the study of a defect in HSE06 (with r2SCAN+rVV10's lattice and size correction) gives substitutional bromine on the tellurium site (Br_Te) in BiMg3Al5Te9 [P1] a defect's acceptor level by HSE06, above the valence-band top of 1.86 eV, a defect's deepest level by HSE06, from the nearer band edge of 0.77 eV and a Br's donor level below the conduction-band bottom, by HSE06 of 0.77 eV.